DFT results

Ba$_{2}$SrIrO$_{6}$ (space group C2/m, #12), neutral Sr monovacancy ($\mathrm{V_{Sr}}$), Sr-rich limit
functional: r2SCAN
energy of formation: 7.33 eV

K$_{2}$Ta$_{3}$Cl$_{9}$ (space group C2/m, #12), neutral Ta monovacancy ($\mathrm{V_{Ta}}$), 4i, frac. coords. 0.39 0 0.13, μ_Ta at the Ta-rich limit
functional: r2SCAN+rVV10
energy of formation: 3.63 eV

Nb2FeNi3 (space group P63/mmc), neutral Fe vacancy, Fe-rich
functional: r2SCAN
energy of formation: 2.24 eV

BaIr$_{2}$In$_{9}$ (space group P6/mmm, #191), neutral In monovacancy ($\mathrm{V_{In}}$), Wyckoff position 6m (0.21, 0.41, 0.5), In-rich conditions
functional: r2SCAN
energy of formation: 0.99 eV